Simulation summary

At the HSE06 level, yttrium oxyhydroxide [Pmn2$_{1}$] shows a magnetic moment of 0.0 Bohr magnetons per atom.

At the GGA-PBE level, Nb$_{4}$Ti [I4/mmm] shows a formation energy of 0.0 eV per atom.

According to HSE06, GaK$_{2}$NaP$_{2}$ [Ibam] has a calculated smallest valence-to-conduction band separation at the same k-point of 2.26 eV.

According to r²SCAN+rVV10, MnNiP [P-62m] has a magnetic moment of 0.0 Bohr magnetons per atom.

At the r²SCAN+U level, manganese(III) fluoride [I4$_{1}$/a] shows a current spin polarization along the optimal direction of 0.0 %, a maximum altermagnetic spin splitting of 0.00 eV, an average altermagnetic (AM) splitting of opposite-spin bands of 0.000 eV and an energy by which the lowest altermagnetic ordering is favored over its best non-AM competitor of -31.3 meV per magnetic atom.

According to GGA-PBE, As$_{9}$Fe$_{2}$Y$_{8}$ [C2/m] has an atomic volume of 23 Å³ per atom.

According to r²SCAN0, AlF$_{6}$Lu [Fm$\bar{3}$m] has a calculated bandgap of 10.8 eV.

According to GGA-PBE, LaNi4Sn2 [I4/mcm] has a volumetric mass density of 8.44 g cm⁻³, a signed distance to the hull of all other phases (positive above) of -15 meV/atom, a cohesive energy per atom of 4.65 eV per atom and a total density of states (TDOS) at E$_{F}$ of 0.62 per eV per atom.

According to r²SCAN, the (110) surface plane of PtZr [Cmcm] has an electron work function of 4.3 eV.

According to HSE06, Cl$_{3}$Cu$_{2}$Rb [Cmcm] has a formation energy of -1.1 eV per atom.

At the r²SCAN+U level, sodium manganese trifluoride [Cmcm] shows a magnetic moment of 0.0 Bohr magnetons per atom.

At the r²SCAN+rVV10 level, CaO$_{6}$PtTe [P312] shows a G-modulus of 57 GPa and an elastic modulus of 148 GPa.

According to GGA-PBE, KBrF2 [R-3m] has a magnetic moment of 0.0 Bohr magnetons per atom.

According to r²SCAN+rVV10, o-silicon diphosphide [Pbam] has a bulk modulus B$_{0}$ of 26 GPa. Experimentally, SiP2 (phase not stated) has a bulk modulus of 128.4 GPa (298 K).

According to r²SCAN, MnPb$_{4}$Te$_{5}$ [R$\bar{3}$m] has an atomic volume of 33 Å³ per atom.

According to r²SCAN, F$_{4}$O$_{4}$Si$_{3}$ [I4/mcm] has a magnetic moment of 0.0 Bohr magnetons per atom.